Simulation summary

[r2SCAN+rVV10] Hf3ZrO8 (space group Pm-3m): calculated Eg^dir = 3.957 eV
[PBE0@PBE] GaN (space group P6_3/mmc): calculated bandgap = 3.18 eV; vs experiment: GaN (2H, P63mc): band gap 3.39 eV (direct)
[r2SCAN+rVV10] FeNi2O3 (space group P-3m1), -0.8% biaxial strain in the (10-10) plane (remark: not the ground state): net magnetization = 1.33 μ_B/atom
[optB88-vdW] TaWAs2 (space group Pmm2), -3.6% biaxial strain in the (100) plane: mean atomic volume = 16.6 Å3/atom